Simulation summary

HSE06 hybrid DFT gives the (V_O + N) complex near the interface of an amorphous Al2O3 layer on ZnO(11-20) (z = 0.5 Å into ZnO, with z = 0 at interface 1) (remark: one site in one model; a metastable level; includes a wider rearrangement of the stack; this method missed its lab check) a (+3/+2) charge transition level above the VBM of ZnO of 2.02 eV.